Simulation summary

Q: What does transition-state theory on PBEsol with r²SCAN+rVV10's prefactor give for an isolated Cu adatom at an Ni-alloyed B-type step edge on Cu(111) (Ni in alternate edge sites) (remark: the same calculation in r2SCAN+rVV10 missed its lab check on barriers; the added element's arrangement is assumed; only a scale, as the barrier is under 3 kT)?
A: The terrace diffusion hop rate per path at 25 °C is 1.1e+11 s⁻¹, the terrace diffusion hop rate per path at 100 °C is 1.9e+11 s⁻¹, the terrace diffusion hop rate per path at 250 °C is 3.7e+11 s⁻¹ and the terrace diffusion hop rate per path at 400 °C is 5.4e+11 s⁻¹.

Q: What does transition-state theory on RPBE with PBEsol's prefactor give for an isolated Rh adatom at an Zn-alloyed A-type step edge on Rh(111) (Zn in alternate edge sites) (remark: the same calculation in r2SCAN+rVV10 missed its lab check on barriers; the added element's arrangement is assumed)?
A: The terrace diffusion hop rate per path at 25 °C is 1.1e+10 s⁻¹ and the terrace diffusion hop rate per path at 100 °C is 3.2e+10 s⁻¹.

Q: What does transition-state theory on r²SCAN+rVV10 with RPBE's prefactor give for one Mo adatom at the A step of Co(0001), the step with a square microfacet (remark: this method missed its lab check on barriers; functionals disagree on its spin)?
A: The terrace diffusion hop rate per path at 25 °C is 1.8e+08 s⁻¹, the terrace diffusion hop rate per path at 100 °C is 1.3e+09 s⁻¹, the terrace diffusion hop rate per path at 250 °C is 1.2e+10 s⁻¹ and the terrace diffusion hop rate per path at 400 °C is 4.2e+10 s⁻¹.

Task: estimate the transition-state theory on PBEsol result for a single Ru adatom at a square-microfaceted A step of Ru(0001) whose edge has Mg in every third site (remark: the same calculation in r2SCAN+rVV10 missed its lab check on barriers; the adatom is metastable, as it's lower once it enters or rearranges the surface; the added element's arrangement is assumed).
Answer: terrace diffusion hop rate per path at 25 °C 0.0023 s⁻¹, terrace diffusion hop rate per path at 100 °C 2.5 s⁻¹, terrace diffusion hop rate per path at 250 °C 7400 s⁻¹ and terrace diffusion hop rate per path at 400 °C 620000 s⁻¹

Task: estimate the transition-state theory on RPBE with r²SCAN+rVV10's prefactor result for a single Cu adatom at an A step (with a square microfacet) of Ir(111) (remark: the same calculation in r2SCAN+rVV10 missed its lab check on barriers; only a scale, as the barrier is under 3 kT).
Answer: terrace diffusion hop rate per path at 400 °C 2e+11 s⁻¹